Calculated properties

| compound | symmetry | functional | remark | heat of formation [eV/atom] |
|---|---|---|---|---|
| Zr2PtPd | Pmn21 | N12 | - | -0.83 |
| Mo3WPt4 | Fmm2 | GGA-PBEsol | - | -0.34 |
| cubic CdSn3Te4 | Pm-3m, no. 221 | GGA-PBEsol | - | -0.29 |
| LaSc2Ni | P4/mmm | GGA-PBEsol | - | -0.20 |
| monoclinic As2Cs2Ga2O | C2/m, no. 12 | r²SCAN+D4 | - | -0.98 |
| monoclinic Li2Mn3Te4 | Cm, no. 8 | PET-OMat-S (machine-learned potential) | - | -0.37 |
| orthorhombic ordered GaSb0.5As0.5 | Cmmm, no. 65 | HSE06 | - | -0.26 |
| La4PSe3 | I4/mmm | LDA | doubtful: it includes the strain energy of another functional's geometry | -1.95 |
| orthorhombic AlGaIn4P3Sb3 | Pmm2, no. 25 | PET-MAD-S 1.6 (machine-learned potential) | - | -0.31 |
| hexagonal Fe2MnNi | P-6m2, no. 187 | GGA-PBEsol | doubtful | -0.01 |
| orthorhombic Al4CeNi | Cmcm, no. 63 | LDA | doubtful: it includes the strain energy of another functional's geometry | -0.52 |
| orthorhombic CuMg5Rh6 | Immm, no. 71 | r²SCAN | - | -0.36 |